Calculations on a C substitutional on O (C_O) in rutile SnO2 (charge -1, spin 1/2, about C2v symmetry, nucleus: Sn with 5 O at 2.06 to 2.12 Å and 1 C at 2.08 Å, 2.08 Å from the atom with the most spin, mean of 3 alike) with PBEsol on HSE06 geometries (remark: the isotropic part lacks core polarization) yield a ¹¹⁹Sn isotropic hyperfine parameter of 628 MHz and a ¹¹⁹Sn dipolar hyperfine coupling T (A∥ = a_iso + 2T) of -12.0 MHz.

Calculations on a Sn substitutional on Zn next to a Zn-site vacancy (Sn_Zn–V_Zn) in wurtzite ZnO (charge +2, spin 1, about Cs symmetry, nucleus: Sn with 5 O at 1.93 to 2.33 Å, part of the defect, 4.42 Å from the atom with the most spin) with hybrid DFT (HSE06) (remark: the isotropic part lacks core polarization) yield a ¹¹⁹Sn isotropic hyperfine parameter of 6.12 MHz and a ¹¹⁹Sn dipolar hyperfine coupling T (A∥ = a_iso + 2T) of -0.22 MHz.

Calculations on a C substitutional on O next to a Sn substitutional on Si (C_O–Sn_Si) in α-quartz SiO2 (P3_221, #154) (charge -1, spin 1/2, about C1 symmetry, nucleus: Sn with 3 O at 1.96 Å and 1 C at 2.02 Å, part of the defect, 2.02 Å from the atom with the most spin) with PBEsol on HSE06 geometries (remark: the isotropic part lacks core polarization) yield a ¹¹⁹Sn isotropic hyperfine parameter of 729 MHz and a ¹¹⁹Sn dipolar hyperfine coupling T (A∥ = a_iso + 2T) of -35.2 MHz.

Calculations on a Sn substitutional on Hf next to an O-site vacancy (Sn_Hf–V_O) in monoclinic HfO2 (charge -1, spin 1/2, on the O site with 3 Hf at a mean 2.08 Å, about C1 symmetry, nucleus: Sn with 3 O at 2.12 to 2.44 Å, part of the defect and with the most spin) with hybrid DFT (HSE06) (remark: the isotropic part lacks core polarization) yield a ¹¹⁹Sn isotropic hyperfine parameter of -9557 MHz and a ¹¹⁹Sn dipolar hyperfine coupling T (A∥ = a_iso + 2T) of -307 MHz.

Calculations on a substitutional Sn atom next to a substitutional Zn atom (Sn_Si–Zn_Si) in diamond cubic Si (Fd-3m, #227) (charge -1, spin 1/2, about C3v symmetry, nucleus: Sn with 3 Si at 2.53 to 2.54 Å and 1 Zn at 2.66 Å, part of the defect and with the most spin) with r²SCAN on HSE06 geometries (remark: the isotropic part lacks core polarization) yield a ¹¹⁹Sn isotropic hyperfine parameter of -1320 MHz and a ¹¹⁹Sn dipolar hyperfine coupling T (A∥ = a_iso + 2T) of -298 MHz.